First-principles data

In3Ga5Se5S3 (P3m1), +1.5% biaxial strain in the (0001) plane, other dimensions held
functional: MGGAC
calculated bandgap energy: 1.76 eV

NbPt3 (Pm-3m)
functional: r2SCAN-L
average DOS within approximately ±0.4 eV of the Fermi level: 1.190 states/eV per atom

tetragonal CdAgPt2In2 (P-4m2, tetragonal)
functional: PET-OMAD-S (machine-learned potential)
enthalpy of formation: -0.23 eV per atom

SrCaO4 (C2)
functional: r2SCAN+D3(BJ)-ATM
remark: without LO-TO splitting
top zone-centre optical mode: 891 cm-1